Simulation summary

Formula; Symmetry; Functional; Conduction-band effective mass [m_0]
SrAgCuSe2; C2/m; r2SCAN; 0.18
RbNa2PmI6; R3, no. 146; r²SCAN+rVV10; 9.70
K2MgZn2Se4; C2/m, no. 12; r²SCAN+rVV10; 0.24
RaYF5; C2/c, no. 15; r2SCAN; 0.57
TlBeCl3; C2/m, no. 12; r²SCAN+rVV10; 0.54
Bi2ZrO5; Pnma, no. 62; r2SCAN; 0.45
NdGaGe2O7; P21/c; r2SCAN; 0.38
RbY(SO4)2; P-3; r2SCAN; 2.60